First-principles data

Q: What does r2SCAN+rVV10 give for the reaction O-H* + Hf(OtBu)4 → O-Hf(OtBu)3* + tBuOH (Hf(OtBu)4 = tetrakis(tert-butoxo)hafnium) at a full inhibitor layer of butanethiol (bound by BuSH + OH* → C4H9S* + H2O; 3.3 per nm²) on amorphous HfO2 surface with an OH density of 6.7 nm⁻² (A = 1.19 nm² per cell) (remark: a surface atom is drawn up, over an unknown barrier; an unconfirmed saddle; one patch of a glass that a learned potential made)?
A: The reacting H-O distance at the transition state (shorter of two) is 1.21 Å, the longer of the two reacting H-O distances at the TS is 1.23 Å, the reacting Hf-O distance at the transition state (shorter of two) is 2.16 Å and the longer of the two reacting Hf-O distances at the TS is 2.35 Å.

Q: What does r2SCAN+rVV10 give for the reaction [C4H8O]H* + MoO2Cl2 → [C4H8O]MoOCl2(OH)* at a full inhibitor layer of butanal (bound by butanal + H* → C4H9O*; 3.0 per nm²), less one molecule per cell, on hydroxylated monoclinic ZrO2(-111), with 4.5 bridging OH per nm² (1.33 nm² cell)?
A: The reacting H-O distance at the transition state (shorter of two) is 1.13 Å, the longer of the two reacting H-O distances at the TS is 1.33 Å and the d(Mo–O) of the reacting pair at the TS is 2.36 Å.

Q: What does r2SCAN+rVV10 give for the reaction O-H* + AlMe2(OiPr) → O-AlMe2* + iPrOH (AlMe2(OiPr) = isopropoxodimethylaluminium) at a full inhibitor layer of (dimethylamino)trimethylsilane (bound by SiMe3(NMe2) + H* → SiC3H9* + C2H7N; 2.8 per nm²) on amorphous SiO2 surface with an OH density of 4.1 nm⁻² (A = 1.45 nm² per cell) (remark: one patch of a glass that a learned potential made; the slab has a lower form)?
A: The reacting H-O distance at the transition state (shorter of two) is 1.17 Å, the longer of the two reacting H-O distances at the TS is 1.24 Å, the reacting Al-O distance at the transition state (shorter of two) is 1.86 Å and the longer of the two reacting Al-O distances at the TS is 2.30 Å.

Q: What does r2SCAN+rVV10 give for the reaction [C4H9O3P]H* + RuO4 → [C4H9O3P]ORuO2(OH)* at a full inhibitor layer of butylphosphonic acid (bound by BuPO3H2 → PC4H10O3* + ½ H2; 5.4 per nm²) on clean Cu(111) (A = 1.48 nm² per cell)?
A: The d(H–O) of the reacting pair at the TS is 1.15 Å, the d(C–O) of the reacting pair at the TS is 2.42 Å and the d(C–H) of the reacting pair at the TS is 1.43 Å.

Q: What does r2SCAN+rVV10 give for the reaction N-H* + HfCp(OMe)3 → N-Hf(C5H5)(OMe)2* + MeOH (HfCp(OMe)3 = (cyclopentadienyl)trimethoxohafnium) at a full inhibitor layer of acetic acid (bound by AcOH + NH2* → C2H3O2* + NH3; 4.3 per nm²) on NH2/NH-terminated amorphous Si3N4 (4.3 NH2/nm², 4.3 NH/nm²) (A = 1.16 nm² per cell) (remark: one patch of a glass that a learned potential made; the slab has a lower form)?
A: The d(H–O) of the reacting pair at the TS is 1.05 Å, the d(Hf–N) of the reacting pair at the TS is 2.31 Å, the d(N–H) of the reacting pair at the TS is 1.54 Å and the d(Hf–O) of the reacting pair at the TS is 2.19 Å.